Computed values

A Hf atom occupying a Si lattice site neighboring a Mg atom occupying a Si lattice site (Hf_Si–Mg_Si) in alpha-quartz SiO2 (charge -1, spin 1/2, about C1 symmetry, nucleus: O with 1 Hf at 2.01 Å and 1 Mg at 2.03 Å, with the most spin) was studied in r²SCAN on HSE06 geometries (remark: HSE06, which gave the structure, may spread the hole too far; in a test radical the isotropic part was over 25% off the all-electron value), where its isotropic ¹⁷O hyperfine constant A_iso equals -85.9 MHz and its ¹⁷O dipolar hyperfine coupling T (A∥ = a_iso + 2T) equals -109 MHz. Within harmonic transition-state theory on r²SCAN+rVV10//rev-vdW-DF2, the reaction CHCHCHCHCCH* + O* → CHCCHCHCCH* + OH* on W(110) (remark: the same calculation in rev-vdW-DF2 missed its lab check on barriers) is found to have a log₁₀(k1/s⁻¹), forward step, per site with θ = 1 for each adsorbed reactant, T = 200 °C of -5.0, a log₁₀(k1/s⁻¹), forward step, per site with θ = 1 for each adsorbed reactant, T = 300 °C of -1.8, a log₁₀(k1/s⁻¹), forward step, per site with θ = 1 for each adsorbed reactant, T = 400 °C of 0.5 and a base-10 logarithm of the per-site reverse rate constant in s⁻¹ at 300 °C and unit coverages of -0.4. An H atom (neighbours Zn at 1.71 Å (which has 3 O), In at 1.87 Å (4 O); nearest O at 2.49 and 2.50 Å) at interstitial H (charge -1; as H on metal; nearest metals Zn at 1.7 Å, In at 1.9 Å, Zn at 2.7 Å, Zn at 2.8 Å and Zn at 3.0 Å) in a-In-Zn-O (cation ratio In:Zn = 1:5) was studied in r2SCAN (remark: such values missed their lab check, which had only other elements; a learned potential made the glass; usually not the lowest form at this charge; includes a lasting rearrangement of the glass), where its ²H C_Q equals 0.061 MHz and its EFG asymmetry parameter η equals 0.26. a bilayer of PtSSe (S-Pt-Se from the bottom) on HfS2 in AbC CbA stacking (sites lettered from the bottom, anions in capitals, strained to a common lattice) was studied in HSE06-D3(BJ) on r²SCAN+rVV10 geometries (remark: not checked against measurements), where its electrostatic potential of the top vacuum region relative to the bottom one equals 834.1 mV. The etch step (*N)2(*NH)SiH + H2O(g) → (*N)2SiH(OH)···*NH2 (H2O adding across the Si-N back bond (to *NH)) on β-Si3N4(0001) surface with 6.0 NH2 groups and 6.0 NH groups per nm² (periodic slab with a lateral area of 1.50 nm²) was studied in HSE06-D3(BJ)//r²SCAN+rVV10 with a ωB97M-V cluster correction (remark: not checked against measurements), where its E_ads of the reactant (negative if bound) equals -0.57 eV. Within r²SCAN molecular dynamics, the Hf recoil in HfO2 (monoclinic baddeleyite, a < b < c, β = 99°, 7-fold coordinated by O, 192-atom cell at 0 K, recoil about 3° off [-100] and 46° from the nearest bond direction, path passing 0.9 Å from the O atom 3.4 Å ahead) is found to have a maximum kinetic energy of any atom other than the PKA at a recoil energy of 35.7 eV of 5.0 eV, a maximum kinetic energy of any atom other than the PKA at a recoil energy of 42.8 eV of 6.1 eV, a maximum kinetic energy of any atom other than the PKA at a recoil energy of 46.9 eV of 7.0 eV and a maximum kinetic energy of any atom other than the PKA at a recoil energy of 51.4 eV of 8.9 eV. A Rh atom occupying a Zr lattice site (Rh_Zr) in baddeleyite (ZrO2) (charge +1, spin 1, about C1 symmetry, nucleus: Zr with 7 O at 2.03 to 2.32 Å, 3.45 Å from the atom with the most spin) was studied in DD-PBE0 on HSE06 geometries (remark: hardly checked against measurements for such a metal; the isotropic part is numerically unsure by about 3 MHz; the isotropic part lacks core polarization), where its isotropic component of the ⁹¹Zr hyperfine tensor equals -3.97 MHz. rhodium impurity at the CSL Σ3 (111)[1-10] symmetric tilt boundary in face-centred cubic copper (one solute per 0.66 nm² of boundary area) was studied in RPBE (remark: only its sign in r2SCAN was checked against measurements), where its Rice-Wang strengthening energy per solute atom (positive = strengthening, negative = embrittling), solute in its most stable site on either fracture surface equals 0.06 eV. Within harmonic transition-state theory on RPBE//rev-vdW-DF2, the dissociation of adsorbed SiH2Cl2 into adsorbed SiH2Cl and Cl on the Co/Si-terminated CoSi2(110) surface (remark: it probably has a faster way to split) is found to have a base-10 logarithm of the per-site reverse rate constant in s⁻¹ at 300 °C and unit coverages of 0.9 and a common logarithm of the reaction probability per molecule striking the surface from the gas at 300 °C of -12.2. Within r²SCAN+rVV10//rev-vdW-DF2, HBr* on Br-precovered Mo(321), 6.3 Br nm⁻² (simulation cell of 1.11 nm² in the surface plane) (remark: the same calculation in rev-vdW-DF2 missed its lab check on clean surfaces; it binds differently on the clean surface) is found to have a shift in adsorption energy vs. the clean surface (positive if weaker) of 0.44 eV. Within r²SCAN+rVV10, the ligand transfer F* + B(NMe2)3 → NMe2* + BF(NMe2)2, which hands NMe2 to a top Zn atom (originally bonded to 4 F and 1 O) on fluorinated ZnO(10-10) in the wurtzite structure, 11.9×10¹⁴ F/cm² (lateral cell area of 1.34 nm²) (remark: not checked against measurements; its electronic state is in doubt; the surface is metastable, as it has a lower form) is found to have a reactant adsorption energy before reaction (negative means binding) of -0.94 eV. Within LAK on r²SCAN geometries, a Ga atom (bonded to 4 O; 3.84 Å from the defect) at interstitial H (charge +1; as a hydroxyl; nearest metals Ga at 2.5 Å, Ga at 2.6 Å, In at 2.7 Å, Ga at 3.2 Å and Ga at 3.4 Å) in amorphous In-Ga oxide (In:Ga = 1:5) (remark: such values missed their lab check; a learned potential made the glass; includes a lasting rearrangement of the glass) is found to have a C_Q(⁷¹Ga) of -14.4 MHz.